DFT results

Task: estimate the r²SCAN+rVV10, from the optical spectrum result for Cs2Ag3BH4 [P3m1].
Answer: plasma frequency ω$_{p}$ of the free electrons 4.18 eV